When GaIn4AsSb4 (R3m) (+1.5% uniaxial strain along [0001]) is calculated with PBEsol, the N(E) within ~0.2 eV of EF is 0.079 states/eV per atom, the total energy per atom referenced to zero strain is 1.631 meV per atom and the stress along the uniaxial loading direction (positive for tension) is 1.090 GPa.
We ran r2SCAN on trigonal HgCuSSe (P3m1) and found that its formation energy is -0.16 eV/atom.
We ran r2SCAN on hexagonal Pt2Si3 (P63/mmc) (uniaxial strain ∥ [11-20]: +1%, transverse dimensions constant) and found that its optical reflectivity at a wavelength of 589 nm is 44.83 %, its refractive index at a wavelength of 589 nm is 2.751, its imaginary part of the refractive index at 589 nm is 2.424, its refractive index at a wavelength of 193 nm is 2.000 and its imaginary part of the refractive index at 193 nm is 1.888.
We ran SevenNet-0 (machine-learned potential) on LaCe2SnO (P4/mmm) (remark: without LO-TO splitting) and found that its top zone-centre optical mode is 199 cm^-1.